First-principles data

crystal, space group, functional, result
MgSnO3, R32, DFT (r2SCAN), shear modulus (Hill average) 88.10 GPa; Young's modulus (Hill average) 225.2 GPa; elastic constant C11 296.5 GPa; elastic constant C12 123.0 GPa; elastic constant C13 100.4 GPa
In3BN2SbP, Cm, DFT (PBEsol), shear modulus (Hill average) 37.12 GPa; Young's modulus (Hill average) 97.53 GPa; Poisson's ratio (Hill average) 0.314; longitudinal speed of sound in a polycrystal 4.764 km/s; transverse speed of sound in a polycrystal 2.481 km/s; elastic Debye temperature 312.8 K